Calculated properties

According to LDA on r2SCAN+rVV10 geometries, a free-standing (010) slab of polar orthorhombic (Pca21) Hf₀.₅Zr₀.₅O₂ with 6 cation layers (polarization along c, alternating Hf and Zr planes, 1 O per 27 Å² cell on each surface replaced by 2 Cl each) (remark: not checked against measurements; the bare film is only metastable) has an energy of the exchange reaction between the bare film and HCl, evolving H₂O, per O replaced by 2 Cl (negative if exothermic) of -1.775 eV.
According to LDA on r2SCAN+rVV10 geometries, a free-standing (010) slab of polar orthorhombic (Pca21) ZrO₂ with 6 cation layers (polar axis ∥ c, double-sided H₂O adsorption at 4 per 27 Å² per face) (remark: the same calculation in r2SCAN+rVV10 missed its lab check; the bare film is only metastable) has an E_ads per H₂O on the clean slab (negative if exothermic) of -1.557 eV.